PBEsol run on Zn4S2SeTe (space group Pmm2), Cl substituting for S (site 1 of 2), under -3% of biaxial strain in the (010) plane ({100} on the underlying tetragonal axes), 12.5% Cl finished: lattice constant a = 3.861 Å, lattice constant b = 4.162 Å, lattice constant c = 10.79 Å, mean distance from the doped site to its 4 nearest neighbours = 2.562 Å, change in volume per atom = 2.031 %